Formula	Space group	Case	Method	Remark	Hole mass (harmonic mean over directions) [m_e]
Bi2Sb4Se6Te3	C2/m	-	PBE+D3(BJ)	doubtful: the gap is so narrow that the bands may be inverted	0.113
rhombohedral PbBi2Se4	R-3m, rhombohedral	two-dimensional structure, 2 layers	rev-vdW-DF2	-	1.317
rhombohedral BiSbSTe2	R3m, rhombohedral	two-dimensional structure, 3 layers	PBE+D3(BJ)	doubtful: the gap is so narrow that the bands may be inverted	0.631
tetragonal Ti2CO2	I-4m2, tetragonal	two-dimensional structure, 2 layers	PBE+D3(BJ)	doubtful	2.850
monoclinic Bi2S3	C2/m, monoclinic	-	GLLB-SC	-	1.559
rhombohedral ZrNCl	R-3m, rhombohedral	two-dimensional structure, 1 layer	r2SCAN+D3(BJ)	-	2.220
monoclinic AlIn2Ga3N6	C2/m, monoclinic	-	r2SCAN+D3(BJ)	doubtful	0.583
monoclinic W2S3Se	Cm, monoclinic	two-dimensional structure, 2 layers	r2SCAN+rVV10	-	0.977
r-BN	R3m, rhombohedral	two-dimensional structure, 5 layers	DFT (PBEsol)	-	1.101
rhombohedral MgGeTi2O6	R3, rhombohedral	-	r2SCAN meta-GGA	-	5.046
rhombohedral PbHgTe2	R3m, rhombohedral	two-dimensional structure, 3 layers	PW91	doubtful: the gap is so narrow that the bands may be inverted	0.636
triclinic Na8TeSeO10	P1, triclinic	-	DFT (PBE)	doubtful	8.486